Simulation summary

Cu2O(100) surface bearing 5.6 bridging OH groups per nm², representing the native oxide of copper, reaction C3H9OSi* + H2 → C3H10OSi + H* at a full inhibitor layer of (dimethylamino)trimethylsilane (bound by SiMe3(NMe2) + H* → SiC3H9* + C2H7N; 2.8 per nm²), supercell area of 1.43 nm²; r2SCAN+rVV10; zero-point correction to the transition-state energy (relative to the separated reactants): 0.10 eV
a-Al2O3 (7.2 OH/nm²), reaction O-H* + AlMe3 → O-AlMe2* + CH4 (AlMe3 = trimethylaluminium) at a full inhibitor layer of (dimethylamino)trimethylsilane (bound by SiMe3(NMe2) + H* → SiC3H9* + C2H7N; 2.7 per nm²), less one molecule per cell,, supercell area of 1.11 nm²; r2SCAN+rVV10 (remark: not checked against measurements; one patch of a glass that a learned potential made; the slab has a lower form); transition-state energy (relative to the separated reactants): -1.63 eV; activation barrier (from the adsorbed state): 0.17 eV; shift of the transition-state energy by the inhibitor (inhibited less uninhibited surface, each at its best site): -0.10 eV; reaction energy (from the separated reactants to the adsorbed products): -3.66 eV; reaction energy (from the separated reactants to the separated products): -3.42 eV
Ga–Au pair (neutral atoms, isolated), lowest-lying state found, central collision (b = 0), energy in the centre-of-mass frame; scalar-relativistic MP2 (remark: not checked against measurements); distance of closest approach (at 1 eV): 1.794 Å; distance of closest approach (at 3 eV): 1.726 Å; distance of closest approach (at 10 eV): 1.583 Å; distance of closest approach (at 30 eV): 1.391 Å; distance of closest approach (at 100 eV): 1.146 Å; distance of closest approach (at 300 eV): 0.909 Å
beryllium-doped HfO2 in the polar Pca2_1 phase, Be on 3.12% of cation sites with compensating V_O on 1.56% of O sites, (001) growth plane, 0% biaxial strain, disorder represented by a single quasi-random Hf31BeO63 supercell; r2SCAN+rVV10; volume per cation site: 33.13 Å³; mean polar displacement of the anions from their fluorite sites: 0.266 Å; mean in-plane stress (positive if tensile): 0.0 GPa
CH3NHCHCH2 on Ni(111); rev-vdW-DF2 (remark: this method missed its lab check on binding energies); harmonic free energy of adsorption at 10 Pa (200 °C): -0.17 eV; harmonic free energy of adsorption at 10 Pa (300 °C): 0.11 eV; harmonic free energy of adsorption at 10 Pa (400 °C): 0.39 eV
amorphous Si3N4 with 4.3 NH2 and 4.3 NH per nm², reaction Ru(tmm)(CO)3 → Ru(tmm)(CO)2* + CO (Ru(tmm)(CO)3 = tricarbonyl(trimethylenemethane)ruthenium) at a full inhibitor layer of hexafluoroacetylacetone (enol) (bound by Hhfac + NH2* → C5HO2F6* + NH3; 1.7 per nm²), less one molecule per cell,, 1.16 nm² cell; r2SCAN+rVV10 (remark: not checked against measurements; an unconfirmed saddle; its edge-sharing tetrahedra may be unusually reactive; one patch of a glass that a learned potential made; the slab has a lower form); transition-state energy (relative to the separated reactants): 1.09 eV; activation barrier (from the adsorbed state): 1.86 eV; shift of the transition-state energy by the inhibitor (inhibited less uninhibited surface, each at its best site): 0.17 eV
freestanding 6-cation-layer (100) slab cleaved from bulk C2/m β-Ga2O3, indexing cell 12.2 × 3.0 × 5.8 Å, surface cell 2×1, H2O coverage per face: 4 per 35 Å²; LDA on r2SCAN+rVV10 geometries (remark: the same calculation in r2SCAN+rVV10 missed its lab check); surface energy (mean of both faces, relative to the crystal and free H2O at 0 K): -1.15 J/m²; energy change from the bare film (per H2O taken up, negative if favorable): -1.063 eV
wet chemical oxidation of the Ge-Si bond in SiGe (cluster model GeH3-SiH3) by HO2⁻ in water, multistep oxidation in 1 M etchant with 3 extra explicit solvent waters; ωB97M-V/C-PCM//B3LYP-D4 (remark: this method missed its lab check; ωB97M-V's barriers for Ge and SiGe are far above those from measured etch rates); Gibbs energy barrier at 25 °C (largest rise from the reactants or any minimum reached first): 35.1 kJ/mol; log10 of the Eyring rate per bond in s⁻¹ (25 °C, 1 mol/L of etchant): 6.7
non-crystalline SiO2, reaction Si-O + HBr → Si-Br + H-O of one molecule with one Si-O bond, breaking one 1.64 Å bond, chosen for its low saddle-point energy, between an attacked Si with 4 O ligands and a leaving O linking 2 Si at an angle of 128°; r2SCAN+rVV10 (remark: a learned potential made the glass); zero-point correction to the energy of the molecule beside the bond before it reacts (relative to the free gas and the empty glass): 0.04 eV; zero-point correction to the reaction energy (from the free gas and the empty glass): 0.13 eV
Mo in place of one Rh atom 2.2 Å below the stepped Rh(211) surface; rev-vdW-DF2; height of Mo above the clean surface's top atoms: -2.15 Å; displacement of Mo from the lattice site: 0.09 Å; distance from Mo to the nearest Rh: 2.55 Å; Bader charge of Mo: 1.01 e; largest displacement of a host atom: 0.04 Å
BF2 adsorbed on Mo(321); rev-vdW-DF2; net Bader charge on the adsorbate: -0.66 e; work function change on adsorption (one adsorbate per 1.11 nm²): 0.15 eV; highest harmonic wavenumber of the adsorbate: 1004 cm-1
gas-phase dissociation IrCp(C2H4)(CO) → IrCp(C2H4) + CO; B2GP-PLYP-D3(BJ)//ωB97X-D3(BJ) (remark: not checked against measurements); bond dissociation energy at 0 K: 2.85 eV